Compound & Symmetry & System & Method & Ionisation energy [eV] \\
\hline
SnZrS$_4$ & Imma & (1 1 0) face, film thickness 5.1 Å & PBEsol & 6.00 \\
Sb$_4$S$_3$Te$_3$ & Cm & sheet, 2L & LDA & 5.12 \\